Simulation summary

r²SCAN+rVV10 run on In₂O₃(110) (Ia3̄)/Dy₂O₃(110) (Ia3̄) finished: work of separation = 3.01 J m⁻², shortest interatomic distance across the interface = 2.14 angstrom, interface dipole potential = 1.56 eV
r²SCAN+rVV10 run on NbSb₂(201̄) (C2/m)/Gd₂O₃(110) (Ia3̄) finished: shortest interatomic distance across the interface = 2.08 angstrom, interface dipole potential = 2.00 eV
r2SCAN meta-GGA run on ScAlSi (Cmcm) finished: mass density = 3.22 g cm⁻³, energy relative to the most stable decomposition products = 11 meV atom⁻¹, cohesive energy = 4.71 eV per atom, density of states at the Fermi level = 0.30 per eV per atom
r²SCAN+rVV10 run on InGaAs₂(100) (P4̄m2) [zincblende (110)]/GeTe(110) (Fm3̄m) finished: work of separation = 0.816 J m⁻², shortest interatomic distance across the interface = 2.67 angstrom, interface dipole potential = -0.00188 eV
r²SCAN+rVV10 run on Nb₂B₃(010) (Cmcm)/Sc₂Se₃(001) (Fddd) (remark: this method failed a lab check: work of separation) finished: work of separation = 1.66 J m⁻²
r²SCAN+rVV10 run on Cu₃NbSe₄(110) (P4̄3m)/BaSnO₃(110) (Pm3̄m), coincidence cell 2 finished: work of separation = 1.14 J m⁻², shortest interatomic distance across the interface = 1.93 angstrom, interface dipole potential = 0.274 eV
r²SCAN+rVV10 with HSE06 band edges run on I4/mmm K2HgO2(001) on Fm-3m SrO(100) finished: hole barrier from K₂HgO₂ into SrO = 0.400 eV, electron barrier from SrO into K₂HgO₂ = -1.09 eV
r2SCAN meta-GGA run on interface between AuTi and a-SiO₂ (remark: a learned potential made the glass) finished: EWF = 4.13 eV, work function Φ of the detached electrode = 4.07 eV, unrelaxed work of adhesion = 0.934 J m⁻²
HSE06 with r²SCAN's spin-orbit shift run on WS2 on SnSe2 finished: computed energy gap of SnSe₂ = 1.45 eV, computed energy gap of WS₂ = 2.04 eV
r²SCAN+rVV10 run on Fm-3m Pd(100) on P4/mmm Sr2Nb5O9(001) finished: work of separation = 2.18 J m⁻², shortest interatomic distance across the interface = 2.41 angstrom, work function of Pd minus that of Sr₂Nb₅O₉ = 2.23 eV
r²SCAN+rVV10 run on ZrSi₂(010) (Cmcm)/Cu(111) (Fm3̄m), coincidence cell 4 finished: work of separation = 3.49 J m⁻², shortest interatomic distance across the interface = 2.31 angstrom, work function of ZrSi₂ minus that of Cu = 0.470 eV
r²SCAN+rVV10 run on Fm-3m Cu(100) on I41/a AgTcO4(001) (remark: this method failed a lab check: work of separation) finished: work of separation = 1.44 J m⁻²
HSE06 + spin-orbit coupling run on InGaAs (87.5% In)/In₀.₅Al₀.₃₁₂₅Ga₀.₁₈₇₅Sb heterojunction, strained to AlSb (001) finished: electron barrier from In₀.₈₇₅Ga₀.₁₂₅As into In₀.₅Al₀.₃₁₂₅Ga₀.₁₈₇₅Sb = 1.09 eV, hole barrier from In₀.₈₇₅Ga₀.₁₂₅As into In₀.₅Al₀.₃₁₂₅Ga₀.₁₈₇₅Sb = -0.468 eV, computed energy gap of In₀.₈₇₅Ga₀.₁₂₅As = 0.119 eV, computed energy gap of In₀.₅Al₀.₃₁₂₅Ga₀.₁₈₇₅Sb = 0.740 eV
r²SCAN with HSE06 band edges run on Ir2Si on Ge(111) finished: electron Schottky barrier = 0.625 eV, hole Schottky barrier = 0.0277 eV
r²SCAN+rVV10 run on CoSi₂(110) (Fm3̄m)/Sb₂S₃(101) (Pnma) finished: shortest interatomic distance across the interface = 2.14 angstrom, interface dipole potential = -0.546 eV
r²SCAN+rVV10 run on Ti₂AlC(0001) (P6₃/mmc)/YTaO₄(010) (P2/c) finished: shortest interatomic distance across the interface = 2.02 angstrom, interface dipole potential = 0.743 eV
r²SCAN+rVV10 run on Fm-3m NbN(100) on C2/c SrGeO3(10-1) (remark: this method failed a lab check: work of separation) finished: work of separation = 1.19 J m⁻²
r²SCAN+rVV10 with HSE06 band edges run on TiS₃(101̄) (P2₁/m)/SrTiO₃(110) (Pm3̄m) heterointerface finished: hole barrier from TiS₃ into SrTiO₃ = 1.75 eV, electron barrier from SrTiO₃ into TiS₃ = -0.499 eV
r2SCAN meta-GGA run on interface between Ag₃Hf and a-ZrO₂ (remark: a learned potential made the glass) finished: work function Φ of the detached electrode = 3.87 eV, unrelaxed work of adhesion = 1.67 J m⁻²
r2SCAN meta-GGA run on quaternary Heusler MnCoNiSn (F4̄3m) finished: lattice mismatch strain with Ni(111) for the best simple match that retains symmetry = 0.3 %
r²SCAN+rVV10 run on Li(100) (Im3̄m)/SrMg(100) (Pm3̄m) finished: work of separation = 1.11 J m⁻², shortest interatomic distance across the interface = 2.79 angstrom, work function of Li minus that of SrMg = -0.259 eV
r²SCAN+rVV10 with HSE06 band edges run on Li₂CN₂(100) (I4/mmm)/CdSe(101̄0) (P6₃mc) heterointerface finished: hole barrier from Li₂CN₂ into CdSe = -0.298 eV, electron barrier from CdSe into Li₂CN₂ = 3.16 eV
r²SCAN+rVV10 run on IrSi(101) (Pnma)/V₂AlC(101̄0) (P6₃/mmc), coincidence cell 3 finished: work of separation = 2.45 J m⁻², shortest interatomic distance across the interface = 2.39 angstrom, work function of IrSi minus that of V₂AlC = 0.744 eV
r²SCAN+rVV10 run on ZrNb₂Al₄ (I4/mmm) finished: work of adhesion to the GaN(101̄0) surface from r2SCAN with the rVV10 van der Waals correction = 2.87 J m⁻²